formula, system, method, result
second intermediate state on the reaction path for In–Sb bond rupture by HF in water-solvated InCl2(H2O)-SbH2 (cluster model for InSb), "3 further explicit waters, etchant at 1 mol/L, a path on which the metal first binds the new group; at this point: with the bond whole and a new group other than water on the metal", ωB97M-V/SMD//B3LYP-D4, In–Sb(leaving group) Wiberg bond index 0.53; intrinsic atomic orbital (IAO) charge on the In center 1.20 e; q_IAO(leaving Sb) 0.55 e; In-F Wiberg bond order (new bond) 0.37
InSb model cluster In(OH)2(H2O)-SbH2 at the second transition state of its indium–antimony bond scission by H3PO4 in aqueous medium, "3 further explicit waters, etchant at 1 mol/L, a path on which the metal first binds the new group; at this point: 2 H transfers", ωB97M-V/SMD//B3LYP-D4, In–Sb(leaving group) Wiberg bond index 0.80; intrinsic atomic orbital (IAO) charge on the In center 1.34 e; q_IAO(leaving Sb) 0.42 e
first transition state (TS1) along the pathway by which H3PO4 breaks the In–Sb bond of InCl2(H2O)-SbH2 (a cluster representing InSb) in water, "3 further explicit waters, etchant at 1 mol/L, a path on which the metal first binds the new group; at this point: In-O forms", ωB97M-V/SMD//B3LYP-D4, In–Sb(leaving group) Wiberg bond index 0.99; intrinsic atomic orbital (IAO) charge on the In center 0.94 e; q_IAO(leaving Sb) 0.18 e; WBI of the forming In–O bond 0.14
second intermediate state on the reaction path for In–Sb bond rupture by H3PO4 in water-solvated InCl2(H2O)-SbH2 (cluster model for InSb), "3 further explicit waters, etchant at 1 mol/L, a path on which the metal first binds the new group; at this point: with the bond whole and a new group other than water on the metal", ωB97M-V/SMD//B3LYP-D4, In–Sb(leaving group) Wiberg bond index 0.56; intrinsic atomic orbital (IAO) charge on the In center 1.15 e; q_IAO(leaving Sb) 0.57 e